With DFT-r2SCAN, we obtain for a Zn atom (bonded to 5 O; 3.80 Å from the defect) at interstitial H (charge -1; as H on metal; nearest metals Zn at 1.7 Å, Zn at 2.1 Å, Ga at 2.5 Å, In at 3.2 Å and Zn at 3.4 Å) in a-In–Ga–Zn–O with cation ratio In:Ga:Zn = 1:3:2 (remark: not checked against measurements; a learned potential made the glass; usually not the lowest form at this charge; without the cell's charged background, about 0.2 eV higher per unit of positive charge; with the core hole its sign may differ) an initial-state contribution to the Zn 1s binding energy shift from the average over Zn atoms in the defect-free film of 0.08 eV and a defect-induced initial-state shift in the Zn 1s binding energy of the same atom of -0.07 eV. With PBEsol on r2SCAN+rVV10 geometries, we obtain for a short-circuited Ir(111)/HfO2(001)/Ir(111) capacitor with a polar Pca2_1 film (thickness 8 cation planes, fcc-Ir strained in plane to the ferroelectric, atomically sharp interfaces, monodomain, polarization with respect to the cubic fluorite phase) (remark: not checked against measurements; the electrode is strained by up to 6.4%) an electric field across the film thickness (negative when opposing the polarisation) of 0.2 MV/cm.